Computed values

With vdW-DF-C09, we obtain for Cd_In in rhombohedral InAl₃O₆ in No. 146 (1 of 4 replaced) (remark: doubtful) a total magnetic moment per cell of 0.000 Bohr magnetons and a largest atomic spin magnetic moment of 0.000 Bohr magnetons.